Computed values

lead metaniobate (PbNb2O6) (space group R3, No. 146), +0.5% biaxial strain in the (0001) plane; PBEsol; hole mass (harmonic mean over directions): 2.176 m_e; energy relative to the unstrained cell: 0.283 meV/atom; mean in-plane stress, positive in tension: 1.109 GPa
magnesium metasilicate (MgSiO3) (space group Imm2, No. 44), started as Imm2; PBEsol (remark: doubtful); hole mass (harmonic mean over directions): 1.290 m_e
ordered Ge0.5Si0.5O2 (space group I-4, No. 82), -2.4% biaxial strain in the (110) plane; PBEsol (remark: doubtful); hole mass (harmonic mean over directions): 3.576 m_e
WMoS2Se2 (space group P-6m2, No. 187); LDA; hole mass (harmonic mean over directions): 0.820 m_e
SiGe3O8 (space group C2); PBE; hole mass (harmonic mean over directions): 2.829 m_e
Cd4Mn2S3Se3 (space group P3m1, No. 156); r2SCAN; hole mass (harmonic mean over directions): 0.442 m_e; largest spin moment on one atom: 4.462 μB
HfZrO4 (space group R-3m); vdW-DF; hole mass (harmonic mean over directions): 0.731 m_e
wurtzite H4NF; LDA (remark: doubtful); hole mass (harmonic mean over directions): 5.579 m_e
gamma-tungsten trioxide, -1% uniaxial strain along [100]; PBE (remark: doubtful: the cells may differ in a second way, such as a distortion that only some of them made, so their differences needn't come from the stated change); hole mass (harmonic mean over directions): 1.872 m_e; energy relative to the unstrained cell: 0.177 meV/atom
alumina (Al2O3) (space group Pna21, No. 33), +2% biaxial strain in the (001) plane, other dimensions held; PBEsol (remark: doubtful); hole mass (harmonic mean over directions): 1.453 m_e
InAlO3 (space group R-3c, No. 167); r2SCAN; hole mass (harmonic mean over directions): 5.652 m_e; shear modulus (Hill average): 79.55 GPa; Young's modulus (Hill average): 211.4 GPa; elastic constant C11: 347.0 GPa; elastic constant C12: 245.2 GPa
tausonite (strontium titanate), +1% uniaxial strain along [110]; PW91; hole mass (harmonic mean over directions): 1.184 m_e; energy relative to the unstrained cell: 0.937 meV/atom; uniaxial stress, positive in tension: 2.651 GPa
CaMnSSe (space group Cm, No. 8); PBEsol; hole mass (harmonic mean over directions): 0.496 m_e; largest spin moment on one atom: 4.142 μB
MoSeTe (space group P-6m2, No. 187); rSCAN; hole mass (harmonic mean over directions): 1.004 m_e
Y2PbSnO6 (space group R32); optB88-vdW; hole mass (harmonic mean over directions): 2.554 m_e
Na2SnSe3 (space group P-1, No. 2); PBE (remark: doubtful); hole mass (harmonic mean over directions): 2.499 m_e
Mg2Zn2TeSe3 (space group Fmm2), -1.5% biaxial strain in the (001) plane; PBE+D3(BJ); hole mass (harmonic mean over directions): 0.363 m_e
HgMgSeTe (space group R3m, No. 160); LAK; hole mass (harmonic mean over directions): 0.168 m_e
Ruddlesden-Popper Rb2MgF4, on the lattice of Rb2MnF4; PBE (remark: doubtful); hole mass (harmonic mean over directions): 4.870 m_e
silicon diselenide (SiSe2) (space group I-42d, No. 122), on the lattice of SiS2; rev-vdW-DF2; hole mass (harmonic mean over directions): 0.394 m_e
Si2GeO6 (space group C222, No. 21), +2% biaxial strain in the (001) plane, other dimensions held; PBE (remark: doubtful); hole mass (harmonic mean over directions): 2.923 m_e
InGa7P5As3 (space group Cm); PBEsol; hole mass (harmonic mean over directions): 0.126 m_e
ordered Ga0.5Al0.5P (space group P-4m2, No. 115), +0.5% biaxial strain in the (001) plane; TASK; hole mass (harmonic mean over directions): 0.312 m_e
SnC (space group P63mc), +2% biaxial strain in the (0001) plane; r2SCAN; hole mass (harmonic mean over directions): 0.185 m_e; mean in-plane stress, positive in tension: 6.236 GPa
KScZr2O6 (space group Amm2); r2SCAN; hole mass (harmonic mean over directions): 1.805 m_e
GaAl5P6 (space group Cm, No. 8), +2% biaxial strain in the (100) plane; GLLB-SC; hole mass (harmonic mean over directions): 0.384 m_e
Sc2InAl2N5 (space group R-3m, No. 166), +4.5% shear strain between [11-20] and [1-100]; PBE (remark: doubtful); hole mass (harmonic mean over directions): 0.946 m_e
ordered In0.75Ga0.25S (space group Cm, No. 8), on the lattice of In3GaSe4; PBE+D3; hole mass (harmonic mean over directions): 0.294 m_e
ordered Ge0.25Si0.75O2 (space group Cmmm, No. 65), -0.8% biaxial strain in the (001) plane; PBE; hole mass (harmonic mean over directions): 1.237 m_e
Al5P2As3 (space group Imm2), on the lattice of Ga5P2As3; PBEsol; hole mass (harmonic mean over directions): 0.315 m_e
Ga4Te2SeS (space group Pm); SCAN; hole mass (harmonic mean over directions): 0.254 m_e
Bi2Ga2Al2Se9 (space group Pbam, No. 55); mBJ; hole mass (harmonic mean over directions): 2.246 m_e